PBE run on 4H-SiC in P63mc, (10-10) surface, 10.7 Å film, hydrogen-capped finished: VBM depth below vacuum = 5.02 eV
PBEsol run on rhombohedral lanthanum aluminate in R3̄c, rhombohedral, (112̄0) slab, t_film = 10.7 Å finished: VBM depth below vacuum = 6.30 eV
LAK run on pyrite-type MgTe2 in Pa-3, (111) surface, 12.3 Å film finished: VBM depth below vacuum = 5.80 eV
rev-vdW-DF2 run on Pb₃SnO₄ in Pm, monoclinic, sheet, layer count 2 (remark: doubtful) finished: VBM depth below vacuum = 5.13 eV
LDA run on ZrPtS2Se2, sheet (remark: doubtful) finished: VBM depth below vacuum = 5.83 eV
HSE06 run on Ge (germanium), (111) slab, 16.6-Å-thick slab passivated with hydrogen finished: VBM depth below vacuum = 4.74 eV
rev-vdW-DF2 run on TlSe-type indium monotelluride, (101) slab, t_film = 8.3 Å finished: VBM depth below vacuum = 4.59 eV
r2SCAN+rVV10 run on HCdOCl in P6₃mc, hexagonal, (112̄0) slab, t_film = 3.7 Å finished: VBM depth below vacuum = 7.84 eV